Computed values

Compound	Space group	Case	Theory	Remark	Result
Ag2GeTeS2	Cmc2_1	-	r²SCAN+rVV10	-	Wulff-shape surface energy Σγ_hkl A_hkl/ΣA_hkl 0.38 J/m²; area fraction of the dominant facet family in the Wulff shape 24 %; equilibrium morphology flatness 1.044
YZr2Ga	P4/mmm	-	r2SCAN	with most of the surface rearranged	Wulff-shape surface energy Σγ_hkl A_hkl/ΣA_hkl 1.37 J/m²; area fraction of the dominant facet family in the Wulff shape 27 %; equilibrium morphology flatness 1.08; elongation of the crystal's equilibrium form 1; Wulff crystal sphericity 0.97; formation energy at a particle size of 5 nm 0.013 eV per atom
ScTiAs	I4/mmm	-	r2SCAN	-	Wulff-shape surface energy Σγ_hkl A_hkl/ΣA_hkl 1.43 J/m²; area fraction of the dominant facet family in the Wulff shape 42 %; equilibrium morphology flatness 1.202; elongation of the crystal's equilibrium form 1; Wulff crystal sphericity 0.92; formation energy at a particle size of 5 nm -0.902 eV per atom
Bi2SnTe4	R-3m	-	r²SCAN+rVV10	-	Wulff-shape surface energy Σγ_hkl A_hkl/ΣA_hkl 0.27 J/m²; area fraction of the dominant facet family in the Wulff shape 50 %; equilibrium morphology flatness 2.52; elongation of the crystal's equilibrium form 1; Wulff crystal sphericity 0.79; formation energy at a particle size of 5 nm -0.187 eV per atom
Zr4AsTe5	Cm	-	r²SCAN+rVV10	-	Wulff-shape surface energy Σγ_hkl A_hkl/ΣA_hkl 0.76 J/m²; area fraction of the dominant facet family in the Wulff shape 30 %; equilibrium morphology flatness 1.16; elongation of the crystal's equilibrium form 1.11; Wulff crystal sphericity 0.92; formation energy at a particle size of 5 nm -0.918 eV per atom
HfSnO4	P2/c	-	r²SCAN+rVV10	-	Wulff-shape surface energy Σγ_hkl A_hkl/ΣA_hkl 1.70 J/m²; area fraction of the dominant facet family in the Wulff shape 28 %; equilibrium morphology flatness 1.067; elongation of the crystal's equilibrium form 1.06; Wulff crystal sphericity 0.94; formation energy at a particle size of 5 nm -2.713 eV per atom
Mn3Pd5Sn2	R-3m	-	r2SCAN	-	Wulff-shape surface energy Σγ_hkl A_hkl/ΣA_hkl 1.178 J/m²; equilibrium morphology flatness 1; elongation of the crystal's equilibrium form 1.01; formation energy at a particle size of 5 nm -0.363 eV per atom
TlSrCl3	Pnma	-	r²SCAN+rVV10	-	Wulff-shape surface energy Σγ_hkl A_hkl/ΣA_hkl 0.33 J/m²; area fraction of the dominant facet family in the Wulff shape 38 %; equilibrium morphology flatness 1.028; elongation of the crystal's equilibrium form 1.03; Wulff crystal sphericity 0.91; formation energy at a particle size of 5 nm -2.118 eV per atom
VNi6Ge	P4/mmm	-	r2SCAN	-	Wulff-shape surface energy Σγ_hkl A_hkl/ΣA_hkl 2.037 J/m²; equilibrium morphology flatness 1.26; elongation of the crystal's equilibrium form 1; Wulff crystal sphericity 0.92; formation energy at a particle size of 5 nm 0.001 eV per atom
La5PTe4	I4/mmm	face: (0 0 1)	r2SCAN	-	Wulff-shape surface energy Σγ_hkl A_hkl/ΣA_hkl 0.40 J/m²; area fraction of the dominant facet family in the Wulff shape 59 %; equilibrium morphology flatness 1.41; elongation of the crystal's equilibrium form 1; Wulff crystal sphericity 0.80; formation energy at a particle size of 5 nm -1.710 eV per atom
Sc4Sb3S	Cmmm	-	PBEsol	-	Wulff-shape surface energy Σγ_hkl A_hkl/ΣA_hkl 0.561 J/m²; area fraction of the dominant facet family in the Wulff shape 69 %; equilibrium morphology flatness 1.01; elongation of the crystal's equilibrium form 1.11; Wulff crystal sphericity 0.81; formation energy at a particle size of 5 nm -1.075 eV per atom
NaTa3N5	Cmcm	-	PBEsol	-	Wulff-shape surface energy Σγ_hkl A_hkl/ΣA_hkl 1.153 J/m²; area fraction of the dominant facet family in the Wulff shape 30 %; equilibrium morphology flatness 1.23; elongation of the crystal's equilibrium form 1.15; Wulff crystal sphericity 0.90; formation energy at a particle size of 5 nm -0.960 eV per atom
Hf2Te	P4/nmm	-	r²SCAN+rVV10	-	Wulff-shape surface energy Σγ_hkl A_hkl/ΣA_hkl 0.56 J/m²; area fraction of the dominant facet family in the Wulff shape 70 %; equilibrium morphology flatness 5.432; elongation of the crystal's equilibrium form 1; Wulff crystal sphericity 0.61; formation energy at a particle size of 5 nm -0.406 eV per atom
InZr3N2	P-6m2	-	r2SCAN	-	Wulff-shape surface energy Σγ_hkl A_hkl/ΣA_hkl 1.57 J/m²; area fraction of the dominant facet family in the Wulff shape 46.4 %; equilibrium morphology flatness 1; elongation of the crystal's equilibrium form 1.25; Wulff crystal sphericity 0.94; formation energy at a particle size of 5 nm -1.201 eV per atom
Ti3Ni2Zn3	P4/mmm	-	r2SCAN	-	Wulff-shape surface energy Σγ_hkl A_hkl/ΣA_hkl 1.53 J/m²; area fraction of the dominant facet family in the Wulff shape 34 %; equilibrium morphology flatness 1.231; elongation of the crystal's equilibrium form 1; Wulff crystal sphericity 0.92; formation energy at a particle size of 5 nm -0.079 eV per atom
Zr3Ge	P4_2/n	face: (1 1 0)	r2SCAN	-	Wulff-shape surface energy Σγ_hkl A_hkl/ΣA_hkl 1.83 J/m²; area fraction of the dominant facet family in the Wulff shape 20 %; equilibrium morphology flatness 1; elongation of the crystal's equilibrium form 1.01; Wulff crystal sphericity 0.97; formation energy at a particle size of 5 nm -0.299 eV per atom